Task: estimate the r2SCAN + Boltzmann transport result for thin melt-and-quench TaN overlayer on the (211) surface of bcc Mo (layer of 44 atoms per nm², mean of 2 samples, 146 Å² surface cell) (remark: this method missed its lab check; a learned potential made the layer).
Answer: diffuseness 1 - p of electron scattering (share of drift momentum lost, 0 if specular) 0.763, added resistivity times thickness per surface of a thick film (averaged over current directions) 8.75 μΩ cm nm, added resistivity times thickness per surface of a thick film (current along [1-1-1]) 7.91 μΩ cm nm and added resistivity times thickness per surface of a thick film (current along [01-1]) 9.59 μΩ cm nm

Task: estimate the transition-state theory on HSE06-D3(BJ)//r2SCAN+rVV10 result for the reaction GeH2* → Ge* + H2(g) (elimination from an adsorbed fragment; the group's H leaves with one of its own H atoms) bridging the two atoms of one dimer (Ge and Ge) on otherwise uncovered germanium (001) surface with 2×1 periodicity (2.56 nm² cell) (remark: not checked against measurements; the surface rearranged as it relaxed).
Answer: log10 of the rate constant of crossing the barrier in s⁻¹ (300 °C) 4.0, log10 of the rate constant of crossing the barrier in s⁻¹ (400 °C) 5.4 and log10 of the rate constant of crossing the barrier in s⁻¹ (500 °C) 6.4

Q: What does r2SCAN+rVV10 give for the ligand transfer F* + SiCl4 → Cl* + SiFCl3, which hands Cl to a top Ga atom (originally bonded to 3 F and 2 O; already with 2 Cl in place of as many F) on fluorinated β-Ga₂O₃(010) with 11.6×10¹⁴ F/cm² (1.37 nm² cell) (remark: this method missed its lab check on barriers; other bonds change too; the surface is metastable, as it has a lower form)?
A: The reverse barrier (from the adsorbed products) is 2.31 eV.

Task: estimate the detailed balance with unit sticking on RPBE//rev-vdW-DF2 result for NiI₂/NiAl(110) with mixed Al/Ni termination (remark: the same calculation in rev-vdW-DF2 missed its lab check on binding energies).
Answer: log10 of the desorption rate constant in s⁻¹ (200 °C) -6.0, log10 of the desorption rate constant in s⁻¹ (300 °C) -1.9 and log10 of the desorption rate constant in s⁻¹ (400 °C) 0.9